* gaseous SbO2Cl, name: chlorodioxoantimony: binary-encounter-Bethe (BEB) theory on G0W0 levels//ωB97X-D3(BJ) (remark: not checked against measurements) total electron-impact ionization cross section at 12 eV 0.0389 Å², total electron-impact ionization cross section at 15 eV 1.02 Å², total electron-impact ionization cross section at 20 eV 3.31 Å², total electron-impact ionization cross section at 30 eV 6.50 Å², total electron-impact ionization cross section at 50 eV 9.32 Å², total electron-impact ionization cross section at 70 eV 10.0 Å²
* gaseous ICl, name: iodine monochloride: binary-encounter-Bethe (BEB) theory on G0W0 levels//ωB97X-D3(BJ) (remark: not checked against measurements) total electron-impact ionization cross section at 12 eV 0.605 Å², total electron-impact ionization cross section at 15 eV 1.95 Å², total electron-impact ionization cross section at 20 eV 4.21 Å², total electron-impact ionization cross section at 30 eV 6.90 Å², total electron-impact ionization cross section at 50 eV 8.64 Å², total electron-impact ionization cross section at 70 eV 8.68 Å²